DFT results

At the MACE-MPA-0 (machine-learned potential) level, Ba2CaMgPt4Ga4 (C2/m) shows a volume of 23 Å³ per atom.